Computed values

alpha-quartz O$_{2}$Si, Ir interstitial defect (Ir$_{i}$), charge +1, spin 1, about C2 symmetry, nucleus: O with 2 Si at 1.61 Å, 3.45 Å from the atom with the most spin, mean of 2 alike by DD-PBE0 on HSE06 geometries -> Fermi contact hyperfine coupling a$_{iso}$ of ¹⁷O -1.06 MHz, ¹⁷O anisotropic HFCC A$_{aniso}$ (A∥ = A$_{iso}$ + 2A_aniso) -0.53 MHz, nuclear quadrupole coupling constant of ¹⁷O -5.48 MHz, Voronoi spin population of the atom 0.008 electrons